First-principles data

Q: What does r2SCAN meta-GGA give for Th$_2$PaPt$_4$ (I$\bar{4}$2d)?
A: The Fermi speed is 1.91 10⁵ m/s.

Q: What does r2SCAN meta-GGA give for Y$_2$Rh$_3$Ga (R$\bar{3}$m)?
A: The Fermi speed is 4.84 10⁵ m/s.

Q: What does r2SCAN meta-GGA give for Ta$_2$V$_3$Ga (Cmcm)?
A: The Fermi speed is 2.45 10⁵ m/s.

Q: What does r2SCAN meta-GGA give for La$_4$PaCoRu (Cc)?
A: The Fermi speed is 2.00 10⁵ m/s.

Task: estimate the r2SCAN meta-GGA result for Y3Sc2Ge3 (P63/mcm).
Answer: Fermi speed 2.47 10⁵ m/s

Q: What does r2SCAN meta-GGA give for Sc$_2$Ni$_2$In (P4/mbm)?
A: The Fermi speed is 3.98 10⁵ m/s.

Task: estimate the r2SCAN meta-GGA result for Sc$_2$Co$_2$In (P4/mbm).
Answer: Fermi speed 2.72 10⁵ m/s

Task: estimate the r2SCAN meta-GGA result for LuNiGe$_3$ (Cmmm).
Answer: Fermi speed 7.18 10⁵ m/s